AuLiRb2H6 in I4/mmm by hybrid DFT (HSE06) (remark: doubtful: it includes the strain energy of another functional's geometry) → formation enthalpy -0.16 eV/atom
HgEu2SeTe2 in I4/mmm by AM05+U+SOC → net spin moment 2.28 μB/atom
BaTi4O9 in Pmmn by PBEsol+DMFT → maximum dynamically screened moment of a d shell in the paramagnetic state 0.018 Bohr magnetons, maximum instantaneous local moment of a d shell 1.185 Bohr magnetons
Al2CdO4 in P21/m by hybrid DFT (HSE06) → mean Cd-site bond distance (CN = 7) 2.420 Å
Al2GeS in I-42d, under 4 GPa pressure by DFT (r2SCAN) → energy at which optical absorption first reaches 10 per micrometre 2.539 eV, optical reflectivity at a wavelength of 589 nm 32.12 %, refractive index n (λ = 589 nm) 3.612, k at 589 nm 0.108, refractive index n (λ = 193 nm) 1.515, k at 193 nm 2.206
GeTeF6 in R-3, under 10 GPa pressure by CHGNet 0.3.0 (machine-learned potential) → atomic volume 12.6 Å³ per atom
PtNiF6 in P312 by DFT (r2SCAN) → maximum local spin moment 1.739 Bohr magnetons
CSi7 in I-42m by HSE06@PBE → calculated electronic band gap 0.97 eV